Simulation summary

| crystal | system | theory | remark | net growth per cycle (GPC) of Ru at 100 °C [atoms/nm²] | net growth per cycle (GPC) of Ru at 200 °C [atoms/nm²] | net growth per cycle (GPC) of Ru at 300 °C [atoms/nm²] | net growth per cycle (GPC) of Ru at 400 °C [atoms/nm²] |
|---|---|---|---|---|---|---|---|
| ruthenium thermal ALD on the Ru(0001) surface by alternating Ru$_3$(CO)$_{12}$ and N$_2$O pulses | doses: 10 Pa for 2 s then 100 Pa for 10 s, with 5 s purges | a mean-field microkinetic model on RPBE//rev-vdW-DF2 (worse than guessing on published processes) | this model missed its lab check; the model has no sink for the precursor's carbon, so any that stays limits growth; unlimited, CVD-like growth from an endless supply of gas | 1200 | 140000 | 150000 | 140000 |